{"compound": "Ga2S2Se", "space_group": "P-3m1", "system": "at 1 GPa", "method": "PBE+D3(BJ)", "remark": "doubtful", "smallest first-neighbour distance of selenium [angstrom]": 2.307, "first-shell Se bond distance (max.) [angstrom]": 2.307}